First-principles data

| Formula | Space group | Case | Method | Remark | γ_surf [J m-2] |
|---|---|---|---|---|---|
| Ru2PtNiAl4 | R-3m | (11-20) surface, 10.5 Å film | r²SCAN | - | 2.0 |
| SrCuGe | P-6m2 | (11-20) surface, 6.2 Å film | r²SCAN | - | 1.0 |
| (11-20) SrNiTeO₆ surface | P312 | 7.5 Å thick | r²SCAN | doubtful: the cells may be in different spin or electronic states, so their differences needn't come from the stated change | 1.5 |
| (100) ordered GaAs₀.₄Sb₀.₆ surface | I-4m2 | 4.2 Å thick | r²SCAN | - | 0.5 |
| (11-20) RuCu surface | P-6m2 | 3.9 Å thick | GGA-PBEsol | - | 2.5 |
| (110) Y₅Te surface | P4/mmm | 13.4 Å thick | HSE06 | doubtful: it includes the strain energy of another functional's geometry | 0.8 |
| (11-20) HfTiNbN₃ surface | P3m1 | 7.7 Å thick | HSE06 | doubtful: it includes the strain energy of another functional's geometry | 2.5 |
| VGaO2 | R-3m | (11-20) surface, 4.1 Å film | HSE06 | doubtful: it includes the strain energy of another functional's geometry | 0.9 |
| (001) Li₃Ba₂TaN₄ surface | C2/c | 14.4 Å thick | HSE06 | - | 0.9 |
| InGa4P5 | R3m | (11-20) surface, 7.8 Å film | r²SCAN+D3(BJ)-ATM | doubtful: it includes the strain energy of another functional's geometry | 0.9 |
| (010) Ti₄TaMn surface | C2/m | 8.9 Å thick | PET-OMat-S (machine-learned potential) | - | 1.8 |
| (110) Sc₂RuCo surface | Fm-3m | 6.6 Å thick | HSE06 | doubtful: it includes the strain energy of another functional's geometry | 2.3 |
| (110) Ag₃Cu₂ surface | I4/mmm | 4.0 Å thick | GGA-PBEsol | - | 1.3 |
| (100) CePdAl₃ surface | I4mm | 10.6 Å thick | PET-OMat-S (machine-learned potential) | - | 1.2 |
| (010) Cu₂CdGeS₃Te surface | Cm | 4.0 Å thick | r²SCAN+SOC | doubtful: it includes the strain energy of another functional's geometry | 0.5 |
| (010) ordered Hg₀.₂₅Zn₀.₇₅Te surface | Cm | 4.4 Å thick | PBEsol+D3(BJ) | doubtful: it includes the strain energy of another functional's geometry | 0.5 |
| (100) MgLaCuGa₂ surface | I-4m2 | 4.3 Å thick | r²SCAN+SOC | doubtful: it includes the strain energy of another functional's geometry | 1.1 |
| (010) Co₂Pt₆Ni surface | Fmmm | 5.6 Å thick | GGA-PBEsol | - | 2.0 |
| (110) Au₅Ag₄Al surface | P4/mmm | 4.2 Å thick | HSE06 | doubtful: it includes the strain energy of another functional's geometry | 0.9 |
| (10-10) MgPdGa surface | P-62m | 8.5 Å thick | HSE06 | doubtful: it includes the strain energy of another functional's geometry | 1.1 |
| (110) Hf₂MoRu surface | P4/mmm | 4.6 Å thick | r²SCAN+SOC | doubtful: it includes the strain energy of another functional's geometry | 2.3 |
| (11-20) Cd₃ZnSTe₃ surface | R3m | 6.6 Å thick | HSE06 | - | 0.3 |
| (110) Sc₃Te₄ surface | C2/m | 3.9 Å thick | LDA | doubtful: it includes the strain energy of another functional's geometry | 0.7 |
| (110) post-perovskite calcium iridate surface | - | 6.0 Å thick | BLYP | doubtful: it includes the strain energy of another functional's geometry | 1.3 |
| Sc6Ru5Co | Immm | (001) surface, 13.4 Å film | HISS | doubtful: it includes the strain energy of another functional's geometry | 2.2 |
| (001) cadmium telluride surface | Pnma | 7.7 Å thick | LDA | doubtful: it includes the strain energy of another functional's geometry | 0.1 |
| (10-10) LaIr₂PdAl₄ surface | R-3m | 3.7 Å thick | GGA-PBEsol | - | 1.8 |
| (100) LaPdSb₂ surface | P4/nmm | 8.9 Å thick | PET-OMAD-S (machine-learned potential) | - | 0.7 |
| (100) Cs₂NiH₄ surface | I4/mmm | 6.1 Å thick | LDA | - | 0.3 |
| Pd2NiAu | P4/mmm | (110) surface, 3.9 Å film | r²SCAN | doubtful: the run may have ended in a false, metastable or unconverged electronic or spin state | 1.7 |
| Rh3Cu | P-6m2 | (11-20) surface, 8.0 Å film | r²SCAN | - | 2.3 |
| Ti3GaC | P4/mbm | (100) surface, 5.8 Å film | HISS | doubtful: it includes the strain energy of another functional's geometry | 2.4 |